Computed values

formula, space group, case, functional, remark, result
CsAcTe2, R-3m, -, r2SCAN, -, electron band mass 0.49 m_0
BaAu2GaAl, "I-4m2, #119", "(100) facet, 6.7 Å film", SG4, doubtful: it includes the strain energy of another functional's geometry, E_surf 0.88 J/m^2
UNi4Zn, "F-43m, #216", -, PBEsol+SOC, -, DOS near EF (about ±0.4 eV) 1.254 states/eV per atom
Ni6Zn2Ge, "P-62m, #189", "(10-10) facet, 11.7 Å film", PET-OMat-S (machine-learned potential), -, E_surf 1.70 J/m^2
Ti2GeN, "R-3m, #166", "(11-20) facet, 6.0 Å film", HSE06, doubtful: it includes the strain energy of another functional's geometry, E_surf 1.86 J/m^2
CaRhN, "P42/mmc, #131", "neutral missing nitrogen atom, 24-atom cell, from the pure elements", r2SCAN, -, ΔEf 3.25 eV
ordered ZnS0.25Te0.75, "R3m, #160", "antimony substituting for tellurium (site 2 of 3), 1 in 12", PBEsol, "doubtful: the moment doesn't fit the electron count, so bands are partly filled on this k-mesh", total spin moment ms of the cell 0.555 μ_B; largest local spin magnetic moment μ_spin 0.103 μ_B
BaAg2IrF8, "P2/m, #10", "neutral missing fluorine atom (2-fold site), 36-atom cell", r²SCAN+D3(BJ)-ATM, "doubtful: the average over energy may be far from the value at the Fermi level itself, and can even change the other way", DOS near EF (about ±0.4 eV) 0.265 states/eV per atom